compound	symmetry	theory	mean electron mass [electron masses]
tetragonal sodium calcium magnesium arsenide Na$_{2}$CaMgAs$_{2}$	P-4m2	HISS	0.17